[r²SCAN] triclinic InAl2Sb3 (space group P1), +1.5% [001] uniaxial strain: computed minimum direct energy gap = 1.096 eV
[SevenNet-0 (machine-learned potential)] rhombohedral Ag2Li2Ta3NbO12 (space group R3): atomic volume = 12.0 Å³/atom
[MACE-MPA-0 (machine-learned potential)] Sn3STe2 (space group I4/mmm): enthalpy of formation = -0.31 eV atom⁻¹
[GGA-PBE] tetragonal KSn2Cl5 (space group I4/mcm), P = 1 GPa: lowest zone-center optical phonon frequency (negative if imaginary) = 31.90 1/cm, mean electronic dielectric constant ε∞ = 4.212, polarization-averaged long-wavelength refractive index = 2.052, ne − no = -0.305
[MACE-MPA-0 (machine-learned potential)] monoclinic Li6BiSbO8 (space group P2): bulk elastic modulus = 84 GPa
[MACE-MPA-0 (machine-learned potential)] monoclinic LaInO2Se (space group P2/m), P = 10 GPa: atomic volume = 18.4 Å³/atom
[HSE06@PBE] tetragonal Na2CdHfO4 (space group I-4m2), P = 3 GPa: computed band gap Eg = 3.65 eV
[HSE06@PBE] WTe2, sheet, +0.8% uniaxial strain in its plane, at right angles to a shortest lattice vector (remark: doubtful: the step to a band edge, which was taken from another method's bands, may not hold here): computed band gap Eg = 1.74 eV